Simulation summary

α-cristobalite SiO2(101) with 4.9 single silanols per nm², band of the Hf-O stretch of OH bonded to Hf (mixed with the motion of the slab's own bonds; the highest in wavenumber of 3 such; one mode per cell) at the reacting site before the step Hf-O-H* + ZrCl4 → Hf-O-ZrCl3* + HCl (earlier: HfCl4 binds at O-H and loses Cl as HCl, then H2O replaces the grafted group's Cl with OH, releasing HCl (three times)), 1.6 nm² cell
functional: rev-vdW-DF2
remark: such values missed their lab check in r2SCAN+rVV10; less sure, as it couples to atoms that were held
harmonic vibrational frequency: 682 1/cm

H-covered Si(110), band of the Ge-H stretch of GeH bonded to three Si (one mode per cell) at the reacting site before the step H* + H* → H2(g) (at two bonded surface atoms (Si-H and Ge-H)), 1.3 nm² cell
functional: rev-vdW-DF2
harmonic vibrational frequency: 1977 1/cm

β-Si3N4(0001) with 6.0 NH2 and 6.0 NH per nm², band of the torsion of CH3 bonded to N (the lower in wavenumber of 2 such; one mode per cell) at the reacting site after the step N-H* + HfCp(NMe2)3 → N-Hf(C5H5)(NMe2)2* + HNMe2, 1.5 nm² cell
functional: rev-vdW-DF2
remark: such values missed their lab check in r2SCAN+rVV10; the product may have lower forms; less sure, as it couples to atoms that were held
harmonic vibrational frequency: 286 1/cm

hydroxylated α-Al2O3(0001) slab bearing 15.3 bridging OH per square nanometer of surface, band of the bend of CH bonded to two C and Hf (mixed with the bend of OH bonded to two Al; the 6th highest in wavenumber of 8 such; one mode per cell) at the reacting site after the step O-H* + Hf(MeCp)2Me(OMe) → O-Hf(MeCp)2(OMe)* + CH4, 1.4 nm² surface cell
functional: r²SCAN+rVV10
remark: such values missed their lab check in r2SCAN+rVV10; the product may have lower forms
harmonic vibrational frequency: 894 1/cm
ν̃_harm with H replaced by ²H: 697 1/cm

m-HfO2, N_O-Ti_Hf associate, charge +2, at a 3-fold site of O, C1 symmetry, local vibrational mode: the only one, mainly a stretch of O-N
functional: HSE06 at r²SCAN's lattice
remark: its lab check passed, but had no case like this
harmonic frequency: 1064 1/cm